| Crystal | Method | Remark | Shortest Ti(adsorbate)–Ti(surface) bond length [angstrom] | Minimum adsorbate–surface Ti–Si distance [angstrom] | Minimum adsorbate–surface N–Ti distance [angstrom] | Minimum adsorbate–surface Cl–Ti distance [angstrom] | Ti–N bond length in the adsorbate [angstrom] | Longest intra-adsorbate C-N bond length [angstrom] |
|---|---|---|---|---|---|---|---|---|
| Ti(N(CH3)2)Cl adsorbed on Si/Ti-terminated Ti5Si3(0001) | rev-vdW-DF2 | the program warned about an electronic state | 2.60 | 2.61 | 2.13 | 2.50 | 2.11 | 1.48 |